## interstitial H near the interface of monoclinic ZrO2(001) on amorphous SiO2, 4.7 Å into the monoclinic ZrO2 from interface 1, bonded to 1 O at charge +1, bonded to 3 Zr at charge -1
r2SCAN results
remark: one site in one model; the H stays a proton, with its electrons on the stack's own atoms; the same calculation in HSE06 missed its lab check
disproportionation energy U_eff for 2 D^q → D^(q+1) + D^(q−1), q = 0: -1.81 eV

## O$_2$ on Cl-terminated Si$_{0.5}$Ge$_{0.5}$(100)-(2×1), with one Cl per dimer atom, coverage 0.82 per nm², intact
r²SCAN+rVV10 results
remark: not checked against measurements; one random arrangement of the alloy; at best metastable, as a reacted form is lower in r2SCAN+rVV10; a bond of the surface opens
adsorption energy (negative if bound): -0.77 eV